Simulation summary

a-HfO2 with 6.7 F/nm², MoO2Cl2 adsorbed, cell footprint 1.19 nm² by transition-state theory on ωB97M-V//r²SCAN+rVV10 (remark: not checked against measurements; includes a rearrangement of the surface; one patch of a glass that a learned potential made; the slab has a lower form) => Arrhenius activation energy for molecular desorption (250 °C) 1.26 eV, log10 of the rate constant for non-dissociative desorption in s⁻¹ at 150 °C 3.0, log10 of the rate constant for non-dissociative desorption in s⁻¹ at 250 °C 5.9, log10 of the rate constant for non-dissociative desorption in s⁻¹ at 350 °C 7.8, log10 of the rate constant for non-dissociative desorption in s⁻¹ at 450 °C 9.1